Calculated properties

rhombohedral Ga2O3(10-11) deposited on β-TeO3(10-11), coincidence cell 3 by r2SCAN+rVV10 with HSE06 band edges -> valence offset (film less substrate) 0.659 eV, conduction offset (film less substrate) 2.15 eV
trigonal SiO2(10-10) deposited on rhombohedral ZnPdF6(01-12) by r2SCAN+rVV10 with HSE06 band edges -> valence offset (film less substrate) 0.185 eV, conduction offset (film less substrate) 4.15 eV
ε-ZnO2H2(010) deposited on hexagonal WS2(0001) by r2SCAN+rVV10 with HSE06 band edges -> valence offset (film less substrate) -2.05 eV, conduction offset (film less substrate) 1.37 eV
hexagonal MoS2(0001) deposited on cubic InP(110), coincidence cell 3 by r2SCAN+rVV10 with HSE06 band edges -> valence offset (film less substrate) -0.0745 eV, conduction offset (film less substrate) -0.0102 eV
F-43m ZnS(110) on P63mc GaN(10-10), fit 2 by r2SCAN+rVV10 with HSE06 band edges -> valence offset (film less substrate) 0.0577 eV, conduction offset (film less substrate) 0.262 eV
orthorhombic ZnGeN2(100) deposited on monoclinic HfO2(10-1) by r2SCAN+rVV10 with HSE06 band edges -> valence offset (film less substrate) 0.839 eV, conduction offset (film less substrate) -1.56 eV
orthorhombic CaZrO3(010) deposited on orthorhombic SrBi2Ta2O9(100) by r2SCAN+rVV10 with HSE06 band edges -> valence offset (film less substrate) -0.310 eV, conduction offset (film less substrate) 1.59 eV
cubic PbS(100) deposited on rock-salt MgO(100) by r2SCAN+rVV10 with HSE06 band edges -> valence offset (film less substrate) 1.74 eV, conduction offset (film less substrate) -4.51 eV
cubic KCl(100) deposited on trigonal Te(10-10), coincidence cell 2 by r2SCAN+rVV10 with HSE06 band edges -> valence offset (film less substrate) -2.68 eV, conduction offset (film less substrate) 3.51 eV
cubic Li2S(110) deposited on cubic CdS(110) by r2SCAN+rVV10 with HSE06 band edges -> valence offset (film less substrate) -0.490 eV, conduction offset (film less substrate) 1.72 eV
tetragonal AlInP2(112) [zincblende (110)] deposited on cubic AlAs(110) by r2SCAN+rVV10 with HSE06 band edges -> valence offset (film less substrate) -0.0917 eV, conduction offset (film less substrate) 0.115 eV
trigonal MgCl2(0001) deposited on cubic PbS(111) by r2SCAN+rVV10 with HSE06 band edges -> valence offset (film less substrate) -5.08 eV, conduction offset (film less substrate) 1.47 eV
R-3c Al2O3(11-23) on Immm RbO(013), fit 3 by r2SCAN+rVV10 with HSE06 band edges -> valence offset (film less substrate) -3.04 eV, conduction offset (film less substrate) 1.66 eV
cubic Li2S(111) deposited on orthorhombic Au2O3(010) by r2SCAN+rVV10 with HSE06 band edges -> valence offset (film less substrate) -0.0377 eV, conduction offset (film less substrate) 1.79 eV
SiC(110) [F-43m] deposited on tetragonal Ba2ZrO4(001) by r2SCAN+rVV10 with HSE06 band edges -> valence offset (film less substrate) 2.77 eV, conduction offset (film less substrate) 0.382 eV
cubic Y2Ti2O7(110) deposited on cubic Lu2Ti2O7(110) by r2SCAN+rVV10 with HSE06 band edges -> valence offset (film less substrate) -0.0882 eV, conduction offset (film less substrate) 0.142 eV
cubic YN(100) deposited on rock-salt TbN(100) by r2SCAN+rVV10 with HSE06 band edges (remark: 4f levels left out) -> valence offset (film less substrate) -0.260 eV, conduction offset (film less substrate) 0.0753 eV
orthorhombic CaSO4(001) deposited on tetragonal YPO4(100), coincidence cell 2 by r2SCAN+rVV10 with HSE06 band edges -> valence offset (film less substrate) 0.289 eV, conduction offset (film less substrate) 0.635 eV
cubic RbCaF3(100) deposited on cubic SrTiO3(100) by r2SCAN+rVV10 with HSE06 band edges -> valence offset (film less substrate) -2.72 eV, conduction offset (film less substrate) 2.67 eV
R-3m Sb2Te3(0001) on Fm-3m Mg2Sn(111) by r2SCAN+rVV10 with HSE06 band edges -> valence offset (film less substrate) -0.782 eV, conduction offset (film less substrate) -0.612 eV
Fm-3m LiF(100) on Pm-3m ScF3(110), fit 3 by r2SCAN+rVV10 with HSE06 band edges -> valence offset (film less substrate) 0.261 eV, conduction offset (film less substrate) 3.32 eV
hexagonal BN(0001) deposited on orthorhombic Sb2S3(100) by r2SCAN+rVV10 with HSE06 band edges -> valence offset (film less substrate) -1.34 eV, conduction offset (film less substrate) 2.39 eV
rhombohedral KYS2(10-14) deposited on rhombohedral RbTmS2(10-14) by r2SCAN+rVV10 with HSE06 band edges (remark: 4f levels left out) -> valence offset (film less substrate) -0.177 eV, conduction offset (film less substrate) -0.107 eV
cubic ZnSe(110) deposited on cubic ZrO2(110) by r2SCAN+rVV10 with HSE06 band edges -> valence offset (film less substrate) 2.29 eV, conduction offset (film less substrate) -0.362 eV
trigonal MgBr2(0001) deposited on rhombohedral ScCl3(0001) by r2SCAN+rVV10 with HSE06 band edges -> valence offset (film less substrate) 1.19 eV, conduction offset (film less substrate) 1.50 eV
Fm-3m Ar(110) on P42/m PdS(101) by r2SCAN+rVV10 with HSE06 band edges -> valence offset (film less substrate) -5.16 eV, conduction offset (film less substrate) 4.37 eV
cubic NaCl(100) deposited on tetragonal PtS(110), coincidence cell 2 by r2SCAN+rVV10 with HSE06 band edges -> valence offset (film less substrate) -2.51 eV, conduction offset (film less substrate) 2.61 eV
Fd-3m Ge(100) on Pm-3m BaSnO3(100) by r2SCAN+rVV10 with HSE06 band edges -> valence offset (film less substrate) 2.83 eV, conduction offset (film less substrate) 0.917 eV
cubic CdSe(110) deposited on tetragonal Bi2O2Se(103) by r2SCAN+rVV10 with HSE06 band edges -> valence offset (film less substrate) 0.0443 eV, conduction offset (film less substrate) 0.486 eV
Fm-3m K2Se(111) on I4/mmm KAgO(101) by r2SCAN+rVV10 with HSE06 band edges -> valence offset (film less substrate) 0.00606 eV, conduction offset (film less substrate) 0.00714 eV
P-3m1 MgCl2(0001) on R-3m NiCl2(0001) by r2SCAN+rVV10 with HSE06 band edges -> valence offset (film less substrate) -0.710 eV, conduction offset (film less substrate) 2.06 eV
Pm-3m SrTiO3(100) on Fd-3m Ge(100) by r2SCAN+rVV10 with HSE06 band edges -> valence offset (film less substrate) -3.10 eV, conduction offset (film less substrate) -0.438 eV